DFT results

1. Ta3O8 (space group Pmma): DFT (r2SCAN) (remark: the magnetic order is undecided) net spin moment 0.09 μB/atom
2. HoPtSn (space group P-62m, hexagonal): DFT (r2SCAN) (remark: 4f moments left out) net spin moment 0.00 μB/atom
3. ordered AgAlTe1.5S0.5 (space group C2, monoclinic): r2SCAN+rVV10 net spin moment 0.00 μB/atom
4. Sr3In2 (space group I4/mmm, tetragonal): r2SCAN+rVV10 net spin moment 0.00 μB/atom
5. MgFeSn2O6 (space group P1, triclinic): r2SCAN+U net spin moment 0.00 μB/atom
6. NdGaTe2 (space group P21/m): r2SCAN+rVV10 (remark: 4f moments left out) net spin moment 0.00 μB/atom
7. ScNb2O6 (space group P42/mnm, tetragonal): r2SCAN+rVV10 net spin moment 0.00 μB/atom
8. Sc5TeSe5 (space group C2/m, monoclinic): DFT (r2SCAN) net spin moment 0.00 μB/atom